Calculated properties

| formula | symmetry | functional | ε∞ | lowest zone-center optical phonon frequency [cm-1] | top of the phonon spectrum at Γ with the LO–TO correction applied [cm-1] | lowest polar phonon frequency [cm-1] | static birefringence Δn(0) |
|---|---|---|---|---|---|---|---|
| Ca4N2IBr | #166 | DFT-r2SCAN | 4.85 | 58 | 485 | 92 | 0.65 |